Simulation summary

| crystal | symmetry | system | functional | remark | result |
|---|---|---|---|---|---|
| Sn4PdNiFe2Ta4 | #82 | - | HSE06 hybrid DFT | - | cell volume per atom 17.9 Å³/atom |
| W2Ru7Ir | P3m1 | - | DFT-LDA | doubtful: it includes the strain energy of another functional's geometry | enthalpy of formation 0.01 eV atom⁻¹ |
| fluorite-type FeSi2 | - | under +4.5% shear between [110] and [001] | DFT (PBEsol) | - | DOS within ~0.2 eV of EF 0.846 states/eV per atom; average Fermi velocity 4.057 10⁵ m/s; E(ε) − E(0) 2.983 meV per atom; shear stress σs 1.680 GPa |
| rhombohedral Lu6MoO12 | R-3 | -3% uniaxial strain along [0001] | r2SCAN meta-GGA | - | hole effective mass (harmonic mean over directions) 2.131 m0; E(ε) − E(0) 9.971 meV per atom; uniaxial normal stress (compression negative) -7.902 GPa |